PBEsol on HSE06 geometries predicts that beryllium replacing aluminum (Be_Al) in α-aluminium oxide (R-3c, No. 167) (charge +2, spin 3/2, about C3 symmetry, nucleus: Al with 6 O at 1.85 to 1.97 Å, 1.92 Å from the atom with the most spin, mean of 3 alike) (remark: the isotropic part lacks core polarization) has an isotropic ²⁷Al hyperfine coupling a of -4.84 MHz and an axial ²⁷Al hyperfine coupling b (A∥ = a + 2b) of 0.31 MHz. r²SCAN+rVV10 gives one Mn adatom at the triangular-microfaceted B step of the Os(0001) surface a distance to the nearest Os atom (at the step's foot) of 2.56 Å, a Bader charge (at the step's foot) of 0.72 e and a magnitude of its Hirshfeld spin moment (at the step's foot) of 4.19 μB. rev-vdW-DF2 on r²SCAN+rVV10 geometries predicts that the reaction Nb-O + NH3 → Nb-NH2 + H-O of one molecule with one Nb-O bond in a-Nb2O5 (on average for 3 bonds taken as representative) (remark: barely checked against measurements; a learned potential made the glass; probably about 0.2 eV too low, to judge by coupled cluster on molecules; the search is unsure in glasses with a metal; at some sites the attacked bond doesn't fully break) has a transition-state energy (relative to the free gas and the empty glass) of 1.59 eV. rev-vdW-DF2 predicts that solid Os(cod)(C6H4F2) (C6H4F2 has SMILES Fc1ccc(F)cc1) (molecular crystal (space group P212121, 4 formula units/primitive cell), hypothetical packing transplanted from the Ru analogue) has a density of 2.359 g/cm³, a shortest lattice constant of 6.334 Å, a middle lattice constant of 7.655 Å and a longest lattice constant of 23.953 Å.